Computed values

| Crystal | Space group | Theory | Atomic volume [A^3/atom] |
|---|---|---|---|
| Au₂SnSb₂ (gold tin antimonide) | No. 166 | DFT-PBEsol | 23.5 |
| BaSrMgSi2O7 | P21 | DFT (r2SCAN) | 14.5 |
| intermetallic Pd₁₃Ni₂ | No. 2 | DFT-PBEsol | 14.1 |
| intermetallic ZrTiPd₆ | No. 194 | hybrid DFT (HSE06) | 15.3 |
| Bi₂S₂Se | No. 166 | HSE06+D3 | 27.4 |
| In₃Ga₃Al₂P₂As₆ | No. 5 | PET-OMat-S (machine-learned potential) | 25.0 |
| Tl₃AgH₄ (thallium silver hydride) | No. 44 | hybrid DFT (HSE06) | 18.4 |
| MgZn₂O₃ (magnesium zinc oxide) | No. 20 | rigid-ion Morse (force field) | 11.8 |
| ZrMoO₄ (zirconium molybdenum oxide) | No. 141 | DFT (r2SCAN) | 10.5 |
| intermetallic TiAg₄ | No. 87 | DFT-PBEsol | 16.3 |
| Mg₃CdB₈ (magnesium cadmium boride) | No. 191 | OFR2 | 9.9 |
| MgHg₃ZnTe₅ (magnesium mercury zinc telluride) | No. 160 | hybrid DFT (HSE06) | 33.8 |
| CsLaPbF₆ (cesium lanthanum lead fluoride) | No. 150 | DFT-PBEsol | 16.9 |
| hexagonal LaCl₃ | - | MS0 | 27.1 |
| Ge2Bi3SbTe8 | Cm | rev-vdW-DF2 | 32.8 |
| BSb | No. 136 | hybrid DFT (HSE06) | 18.9 |